Formula  Symmetry  Theory  Result
LiGaSnSe₄  Aem2, No. 39  hybrid DFT (HSE06)  density 4.524 g/cm³; mean distance to the nearest neighbour 2.429 Å; lattice constant a 8.380 Å; lattice constant b 8.045 Å; lattice constant c 11.13 Å
Mo3C  Pnma  DFT (r2SCAN)  density 9.727 g/cm³; mean distance to the nearest neighbour 2.177 Å; lattice constant a 5.578 Å; lattice constant b 7.407 Å; lattice constant c 4.956 Å; mean distance from the Mo site to its 2 nearest neighbours 2.204 Å
Hg₃PbTe₄  P4̄3m, No. 215  DFT (PBEsol)  density 7.277 g/cm³; mean distance to the nearest neighbour 2.877 Å; lattice constant a 6.702 Å; mean distance from the Hg site to its 4 nearest neighbours 2.849 Å
Rh5Al3  Cmmm  DFT (r2SCAN)  density 9.135 g/cm³; mean distance to the nearest neighbour 2.563 Å; lattice constant a 6.380 Å; lattice constant b 8.291 Å; lattice constant c 4.092 Å; mean distance from the Rh site to its first shell of neighbours 2.715 Å